Q: What does PBEsol + transition-state theory with r²SCAN vibrations give for ZrSi2 (zirconium silicide) (space group Cmcm, No. 63) (0.2 at.% excess Si) (remark: the same calculation in r2SCAN missed its lab check on diffusion in compounds; a lower path may exist)?
A: The activation energy for net-transport (non-tracer) diffusion of Si along the c axis at 300 °C is 2.22 eV, the log10 D_Si (cm²/s) at 100 °C, ∥ c, net transport, not tracer is -31.0, the log10 D_Si (cm²/s) at 300 °C, ∥ c, net transport, not tracer is -20.5 and the log10 D_Si (cm²/s) at 400 °C, ∥ c, net transport, not tracer is -17.6.

Task: estimate the GGA-PBEsol result for YNiGa2 (space group Cmcm) (r2SCAN structure, axes a < c < b).
Answer: mean Fermi velocity v_F 5.36 ×10⁵ m/s

Task: estimate the r²SCAN with HSE06 band edges result for lanthanum incorporated on the magnesium sublattice (La_Mg) in MgZn7Se8 (magnesium zinc selenide) (space group F-43m, No. 216) (an ordered alloy) (remark: this method missed its lab check).
Answer: max. stable charge state q 1 e and lowest charge state that is stable 0.00 e

Task: estimate the PBEsol on rescaled r²SCAN geometries result for a freestanding (101) thin film (t = 1.12 nm) of CuAl2 intermetallic (space group I4/mcm, No. 140) (18 atomic layers, both faces Al-terminated and cut 0.34 Å above the next Cu layer, 300 K, current along [010]) (remark: not checked against measurements; partly reconstructed from the ideal cut).
Answer: ballistic-limit G/W 8.98 G₀/nm, G_ballistic/A 0.618 ×10¹⁵ S/m², ballistic conductance per unit area relative to bulk 0.648 and σ/σ_bulk (same constant τ) 0.414

Task: estimate the r²SCAN result for Cl substituting for Ti at the coincidence interface of C54 TiSi2(001) with Ti-terminated TiN(111) (substituting on the most open Ti site, one solute atom per 1.38 nm², matched at 7:19 surface cells, rotated by 4.2°, TiN strained by -3.1% and -3.6%, with a the shortest axis and c the longest) (remark: not checked against measurements; an idealized interface, with no sites tried inside the TiN; the host has moments that may be an artifact; the interface was relaxed in a higher electronic state; the solute relaxes over 1 Å off that site).
Answer: segregation energy relative to a substitutional site in bulk TiSi2 (negative = favorable segregation) -3.89 eV

Task: estimate the ωB97M-V/SMD//B3LYP-D4 result for water-induced Si–H scission in SiH3-H under aqueous conditions (3 further explicit waters, in pure water, direct path with no adduct) (remark: this method missed its lab check).
Answer: ΔG‡(25 °C, largest rise from reactants or any earlier minimum) 130.1 kJ/mol and common logarithm of the transition-state theory (TST) rate per bond per second in pure water at 25 °C -10.0

Task: estimate the r²SCAN-D4//ωB97X-D3(BJ) result for the gas-phase dissociation Cu(NH2)(acac) → Cu(NH2) + acac (acac: acetylacetonato) (remark: not checked against measurements).
Answer: D_0 3.64 eV

Q: What does HSE give for antimony atom replacing sulfur in a free-standing 2H-MoS2 monolayer (remark: a charge is only barely stable; such values missed their lab check)?
A: The (+/0) donor level above the valence band is 0.03 eV, the donor ionization energy (+/0) is 2.20 eV and the ε(+1/0) − E_vac is -6.35 eV.

Q: What does PBEsol on HSE06 geometries give for Ni on Ga's site in wurtzite GaN (space group P63mc) (charge -1, spin 1, about C1 symmetry, nucleus: Ni with 4 N at 2.01 to 2.03 Å, part of the defect and with the most spin) (remark: transition-metal guests' couplings missed their lab check; the orbital term is left out, and may be large)?
A: The ⁶¹Ni anisotropic hyperfine coupling (A_∥ − A_iso)/2 is 15.8 MHz.

Task: estimate the ωB97M-V/SMD//B3LYP-D4 with no outer waters result for the aqueous conversion of [CoCl5(H2O)]²⁻ (octahedral, singlet) to [CoCl5]²⁻ (trigonal bipyramidal, quintet) (balanced by liquid water) (remark: not checked against measurements; a closed shell was kept, though an open one is lower; a species may have a lower form).
Answer: ΔG°(25 °C) -11.5 kJ/mol

Task: estimate the rev-vdW-DF2 result for AlH(N(CH3)2) adsorbed on Al/Sc-terminated Al3Sc(111).
Answer: minimum Al(ads)-Al(surf) bond distance 2.65 Å, shortest Al–Sc bond length between adsorbate and surface 2.85 Å, shortest N–Sc bond length between adsorbate and surface 2.32 Å, aluminum–nitrogen bond length in the adsorbate 1.92 Å, carbon–nitrogen bond length in the adsorbate 1.48 Å and aluminum–hydrogen bond length in the adsorbate 1.59 Å

Task: estimate the r²SCAN+rVV10//rev-vdW-DF2 result for adsorbed CH2CHC(O)CHCHCCH on Mo(110) (remark: the same calculation in rev-vdW-DF2 missed its lab check).
Answer: E_ads (negative if bound) -7.98 eV and formation energy E_f with respect to gaseous CH4, H2O and H2 4.94 eV

Q: What does harmonic transition-state theory on optB88-vdW//rev-vdW-DF2 give for the reaction Co(Cp)* → Co* + (Cp)* on Si-terminated CoSi2(111) (remark: the same calculation in rev-vdW-DF2 missed its lab check on barriers)?
A: The log10(k_f/s⁻¹) at 200 °C is -0.6, the log10(k_f/s⁻¹) at 300 °C is 1.7, the log10(k_f/s⁻¹) at 400 °C is 3.4 and the lg(k_rev/s⁻¹) at 300 °C, site-normalised, unit coverages is 11.5.

Task: estimate the PBEsol ΔSCF on r²SCAN+rVV10 geometries result for an N atom (bonded to N) of intact adsorbed N2 on clean TiN(100) surface (coverage 0.86 per nm²) (remark: not checked against measurements).
Answer: N 1s BE shift vs. N bound to N in N2(g), with the adsorbate-free surface's work function added -7.44 eV

Q: What does r²SCAN with HSE06 band edges + a polaron self-interaction correction give for sodium incorporated on the aluminum sublattice (Na_Al) in MgAl2O4 spinel (in the growth that favours it most, with chemical potentials relative to the elements of -2.29 eV for Na and -6.77 eV for Al) (remark: not converged with the cell's size; not checked against measurements)?
A: The E_f(q = -1, E_F = E_VBM) is 5.76 eV.

Task: estimate the r²SCAN+rVV10 result for the reaction [C5H9O2]* + Mo(CO)6 → [C5H9O2]Mo(CO)5* + CO at a full inhibitor layer of pivalic acid (bound by tBuCOOH + OH* → C5H9O2* + H2O; 2.8 per nm²), less one molecule per cell, on amorphous SiO2 with 4.1 OH per nm² (1.45 nm² cell) (remark: not checked against measurements; one patch of a glass that a learned potential made; the separated products may be too high; the slab has a lower form).
Answer: ΔE_rxn (separated reactants → separated products) 0.42 eV

Q: What does scalar-relativistic CCSD(T) give for a free pair of neutral carbon and cobalt atoms (lowest electronic state found, relative to the separate atoms) (remark: not checked against measurements)?
A: The pair potential V(r) at r = 0.8 Å is 48.08 eV, the pair potential V(r) at r = 0.9 Å is 25.01 eV, the pair potential V(r) at r = 1 Å is 12.29 eV, the pair potential V(r) at r = 1.1 Å is 4.954 eV, the pair potential V(r) at r = 1.2 Å is 0.666 eV and the pair potential V(r) at r = 1.3 Å is -1.730 eV.

Task: estimate the DD-RSH-CAM result for hafnium incorporated on the titanium sublattice (Hf_Ti) in rutile TiO2 (remark: this charge state isn't settled).
Answer: closest hafnium–oxygen distance, charge state +2 1.95 Å, distance of the Hf atom from the lattice site, charge +2 0.37 Å, closest hafnium–oxygen distance, charge state 0 2.06 Å and distance of the Hf atom from the lattice site, charge 0 0.00 Å

Task: estimate the HSE06 on r²SCAN geometries result for a Zn atom (neighbours O at 1.87, 1.98, 2.02 and 2.43 Å; H at 1.70 Å; nearest metal Zn at 2.80 Å; 1.7 Å from the defect) at an O vacancy holding one H (charge 0; as H on metal; the missing O was bonded to 2 In, 1 Ga and 1 Zn; nearest metals In at 1.6 Å, Ga at 2.3 Å, Zn at 2.3 Å, In at 2.4 Å and Ga at 3.4 Å) in a-InGaZnO4 cooled at a rate of 3 × 10¹² K/s (remark: not checked against measurements; a learned potential made the glass; it may ionize in a larger cell; the isotropic part lacks core polarization; this form is never the stable one in HSE06).
Answer: a_iso(⁶⁷Zn) 23.6 MHz, zinc-67 principal hyperfine parameter A of smallest magnitude 21.4 MHz, intermediate-magnitude principal value of the ⁶⁷Zn hyperfine tensor 22.0 MHz and ⁶⁷Zn hyperfine coupling A_zz (largest-magnitude principal value) 27.4 MHz

Q: What does r²SCAN give for a defect of charge +2 consisting of holes self-trapped as a peroxide in an amorphous oxide of indium, gallium and zinc in the atomic ratio 1:1:4 (on atoms within a few Å of an O site at the top of the valence band, originally bonded to Zn at 1.87 Å, Zn at 1.94 Å, Zn at 1.96 Å) (remark: a learned potential made the glass; not checked against measurements, and a related check on crystals missed; a single hole may be bound too weakly; one site in one model; a lower form of another sort isn't counted)?
A: The (2+/+) double donor level below the conduction band is 0.76 eV and the (2+/+) double donor level above the valence band is 0.50 eV.

Q: What does LC-ωPBE-D3(BJ)/SMD//B3LYP-D4 with no outer waters give for the aqueous conversion of [Zr(O2)(OH)3(H2O)]⁻ (roughly trigonal prismatic, singlet, ligand bound by 2 O) to [Zr(O2)(OH)3]⁻ (trigonal bipyramidal, singlet, ligand bound by 2 O) (balanced by liquid water; ligand, in any protonation state: peroxide) (remark: not checked against measurements)?
A: The ΔG°(25 °C) is -0.4 kJ/mol.

Q: What does HSE06 on r²SCAN geometries give for an O atom (bonded to 2 In and 2 Zn; 2.77 Å from the defect) at an O vacancy holding one H (charge -1; as H on metal; the missing O was bonded to 2 In and 2 Zn; nearest metals Zn at 1.9 Å, In at 2.1 Å, In at 2.1 Å, Zn at 2.5 Å and In at 3.2 Å) in amorphous In-Ga-Zn oxide (In:Ga:Zn = 5:1:6) (remark: such values missed their lab check; a learned potential made the glass; it may ionize in a larger cell; metals trap two of the electrons, and in HSE06 such forms are almost never as stable as charge +1)?
A: The ¹⁷O C_Q is 2.07 MHz.

Task: estimate the HSE06 + Boltzmann transport with a constant mean free path result for LiCu2Ge (lithium copper germanide) (space group Fm-3m, No. 225) (r2SCAN structure) (remark: not checked against measurements).
Answer: orbital MR (B ⊥ I, Bλ = 100 T nm, three-axis average) 0.63 %, orbital MR (B ⊥ I, Bλ = 1000 T nm, three-axis average) 20 %, orbital Δρ_∥/ρ_0 averaged over three axes at Bℓ = 100 T·nm 0.48 % and orbital Δρ_∥/ρ_0 averaged over three axes at Bℓ = 1000 T·nm 15 %

Task: estimate the RPBE//rev-vdW-DF2 result for SiH2Br(ads) → SiHBr(ads) + H(ads) on Si-terminated tetragonal MoSi2(112) (remark: not checked against measurements).
Answer: reaction energy at infinite separation of the adsorbed species -0.24 eV

Q: What does r²SCAN+rVV10 give for polar Pca2₁ ZrO2 containing Ca on 3.12% of cation sites together with compensating O-site vacancies on 1.56% of O sites (clamped to the polar phase's (001) plane at -2% biaxial strain, in its own lowest orientation, one quasi-random Zr31CaO63 cell)?
A: The V per cation is 33.96 Å3 and the in-plane film stress, averaged over the two in-plane directions (tensile > 0) is -1.2 GPa.

Q: What does PBE0-D3(BJ) give for the gas-phase reaction PbMe → Pb + Me (remark: spin-orbit coupling is treated only roughly)?
A: The bond-breaking enthalpy at 298 K is 142.3 kJ/mol and the entropy of reaction at 298 K and 1 bar is 98 J/(mol K).

Task: estimate the DFT-LDA result for monoclinic (P21/c) ZrO2 with Al on 6.25% of the cation sites and compensating vacancies on 1.56% of the O sites (clamped to the polar phase's (001) plane at +1% biaxial strain, in its own lowest orientation, one quasi-random Zr30Al2O63 cell) (remark: not checked against measurements).
Answer: energy relative to the polar o-phase (Pca2_1) film -30.1 meV per formula unit

Task: estimate the CCSD(T)-corrected RPA+rSE//r²SCAN+rVV10 result for HfCl4 on a-Si3N4 with 4.3 F and 4.3 NH per nm² (coverage 0.86 per nm², intact) (remark: not checked against measurements; one small patch, and a learned potential made the glass; the surface is metastable, as it has a lower form).
Answer: adsorption energy E_ads (negative = exothermic) -0.97 eV

Task: estimate the r²SCAN+rVV10 result for a short-circuited metal-insulator-metal stack (metal: Pt(111), insulator: wurtzite Al0.67Sc0.33N(0001)) (8 cation planes thick, ordered alloy with zigzag chains of the rarer cation, fcc Pt strained to fit the film, abrupt single-domain model, with 1/3 H added for each outermost cation at its top interface, polarized toward the top interface) (remark: not checked against measurements).
Answer: out-of-plane polarization P_z of the film's central structure, evaluated at zero field with the nonpolar layered hexagonal phase as the reference 107.7 μC/cm2, electric displacement field at the center of the film 108.5 μC/cm2, out-of-plane strain ε_zz in the middle of the film (vs. bulk at the same in-plane lattice constants) 0.2 % and average out-of-plane polar off-centering of cations relative to anions in the bulk 0.50 Å

Q: What does CCSD(T)//ωB97X-D3(BJ) give for the gas-phase ion-pair formation e⁻ + AlMe2(SiMe3) → AlMe2⁺ + SiMe3⁻ + e⁻ (remark: not checked against measurements)?
A: The E_th (thermochemical, 0 K) is 8.25 eV.

Task: estimate the rev-vdW-DF2 result for the reaction Ti(CH3)2Cl2* → Ti(CH3)Cl2* + CH3* on Al-terminated γ-TiAl(110) (remark: this method puts whole depositions too far uphill).
Answer: reaction energy at infinite separation of the adsorbed species 0.39 eV

Q: What does r²SCAN+rVV10 give for Ta-for-Hf substitution at the (010)-plane 180° ferroelectric domain wall in o-phase (Pca2_1) HfO2 (with the tetragonal pattern kept and the polar layers in register, charge +1, defect at (0, 0, 0) of the non-polar parent's cell, one defect per 53 Å² of wall, wall moving with oxygen staying in its cation tetrahedron) (remark: not checked against measurements; uncorrected for its images' field, which can attract the wall)?
A: The ΔE‡ of the domain-wall step through the defect, easier direction is 0.414 eV, the domain-wall step barrier through the defect, harder direction is 0.452 eV, the overall migration barrier of the domain wall past the defect in the easier direction is 0.473 eV and the highest overall energy barrier for domain-wall motion past the defect in the harder direction is 0.474 eV.